Calculated properties

Calculations on SrAg2In2 [I4/mmm] with r²SCAN yield a R at λ = 450 nm of 62 %, a R at λ = 550 nm of 65 %, a R at λ = 633 nm of 67 % and a R at λ = 650 nm of 67 %.